Calculated properties

[HSE] ordered In₀.₃Ga₀.₁Al₀.₆As₀.₆Sb₀.₄ in C2: mean distance from Ga to its 4 nearest neighbours = 2.490 Å, mean distance from In to its 4 nearest neighbours = 2.639 Å